Simulation summary

rev-vdW-DF2//r2SCAN+rVV10 gives SiMe3Cl adsorbed on hydroxylated monoclinic HfO2(001), with 7.6 bridging OH per nm² (coverage 0.95 per nm², reacted: split into SiC3H9 (on O) and Cl (on Hf), 1 Si-Cl bond opened) (remark: not checked against measurements; other products may be lower) a reactive adsorption energy from the gas (negative if exothermic) of -1.07 eV.
ωB97M-V//r2SCAN+rVV10 gives Ta(NMe2)5 adsorbed on bare Ge(100), with buckled dimers (p(2×2)) (coverage 0.78 per nm², reacted: split into TaC8H24N4 (on Ge) and C2H6N (on Ge), 1 Ta-N bond opened) (remark: the same calculation in r2SCAN+rVV10 missed its lab check; other products may be lower) a reactive adsorption energy from the gas (negative if exothermic) of -2.26 eV.